First-principles data

Formula & Symmetry & System & Theory & Remark & Result \\
\hline
InBN$_2$ & P-4m2, No. 115 & +0.5% equibiaxial strain in (001) & DFT (PBE) & - & strain energy per atom 0.542 meV/atom; direction-averaged in-plane stress σ$_{ip}$ (positive for tension) 1.664 GPa \\
BaCu2Se2 & I4/mmm & -1% biaxial strain in the (001) plane & DFT (PBE) & - & strain energy per atom 1.368 meV/atom; direction-averaged in-plane stress σ$_{ip}$ (positive for tension) -0.957 GPa \\
B3 AlAs & - & uniaxial strain ∥ [001]: +3% & LAK & - & strain energy per atom 5.866 meV/atom; uniaxial stress σ (positive in tension) 2.740 GPa \\
bcc Ta & - & under biaxial strain of +3% in the (001) plane, other dimensions fixed & spline MEAM (force field) & - & strain energy per atom 43.62 meV/atom; direction-averaged in-plane stress σ$_{ip}$ (positive for tension) 11.46 GPa \\
GeSi$_3$ & P-4m2, No. 115 & +1.2% equibiaxial strain in (110) & PET-OMAD-S (machine-learned potential) & - & strain energy per atom 2.428 meV/atom; direction-averaged in-plane stress σ$_{ip}$ (positive for tension) 1.546 GPa \\
c-BN & - & under biaxial strain of +2% in the (111) plane, other dimensions fixed & PET-OMat-S (machine-learned potential) & - & strain energy per atom 14.23 meV/atom; direction-averaged in-plane stress σ$_{ip}$ (positive for tension) 18.47 GPa \\
cubic diamond (C) & - & uniaxial strain ∥ [001]: +1.6% & PET-OMat-S (machine-learned potential) & - & strain energy per atom 4.513 meV/atom; uniaxial stress σ (positive in tension) 15.66 GPa \\
MgZnO$_2$ & P4/mmm, No. 123 & +2.4% equibiaxial strain in (110) & DFT (PBEsol) & - & strain energy per atom 8.836 meV/atom; direction-averaged in-plane stress σ$_{ip}$ (positive for tension) 5.997 GPa \\
ScInN2 & P3m1 & +3.6% biaxial strain in the (0001) plane & DFT (PBEsol) & doubtful & strain energy per atom 14.18 meV/atom \\
zinc-blende BP & F-43m & -1.2% biaxial strain in the (001) plane & PET-OMat-S (machine-learned potential) & - & strain energy per atom 3.994 meV/atom; direction-averaged in-plane stress σ$_{ip}$ (positive for tension) -4.552 GPa \\
fluorite CdF$_2$ & Fm-3m, No. 225 & uniaxial strain ∥ [001]: -1% & DFT (PBEsol) & - & strain energy per atom 0.669 meV/atom; uniaxial stress σ (positive in tension) -1.450 GPa \\
LiBGeO$_4$ & I-4, No. 82 & +1.6% equibiaxial strain in (001) & PET-OMat-S (machine-learned potential) & - & strain energy per atom 2.046 meV/atom; direction-averaged in-plane stress σ$_{ip}$ (positive for tension) 2.002 GPa \\
AlBAs$_2$ & P-4m2, No. 115 & uniaxial strain ∥ [100]: -0.5% & MACE-MPA-0 (machine-learned potential) & - & strain energy per atom 0.143 meV/atom; uniaxial stress σ (positive in tension) -0.494 GPa \\
rock-salt PbSe & Fm-3m & -2.4% biaxial strain in the (001) plane, other dimensions held & GFN1-xTB (tight binding) & - & strain energy per atom 28.83 meV/atom; direction-averaged in-plane stress σ$_{ip}$ (positive for tension) -7.863 GPa \\
Ca$_3$BN$_3$ & P4/mmm, No. 123 & -3.6% equibiaxial strain in (001) & PBE+rVV10L & - & strain energy per atom 23.57 meV/atom; direction-averaged in-plane stress σ$_{ip}$ (positive for tension) -7.535 GPa \\
rock-salt BaS & - & +2.4% equibiaxial strain in (001) & PBE+D3(BJ) & - & strain energy per atom 12.39 meV/atom; direction-averaged in-plane stress σ$_{ip}$ (positive for tension) 2.386 GPa \\